In3B3As4Sb2 in P3m1, trigonal / DFT-LDA / D(E) averaged from about 0.4 eV below to about 0.4 eV above E_F: 0.185 states/eV per atom
CdSn in Pm-3m, on the lattice of InSn / vdW-DF3-opt2 (remark: without LO-TO splitting) / top zone-centre optical mode: 70 cm-1
HfLi2 in P6/mmm, hexagonal / r2SCAN meta-GGA / bulk resistivity at room temperature: 33.2 micro-ohm cm
Cd5OS4 in I-4m2 / BLYP / calculated lowest direct bandgap: 0.794 eV